Calculated properties

OsSbS (P2$_1$/c) | r2SCAN shifted to the HSE06 gap | refractive index at 589 nm for light polarized at 6° to a 4.33 | refractive index approximately perpendicular to (001) at a wavelength of 589 nm 4.58 | refractive index n$_b$ at 589 nm 5.04
Ga$_3$Te$_3$I (Pnma) | r2SCAN+rVV10 shifted to the HSE06 gap | n (E ∥ a, λ = 589 nm) 3.09 | refractive index n$_b$ at 589 nm 3.15 | index of refraction for c-polarized light (589 nm) 3.05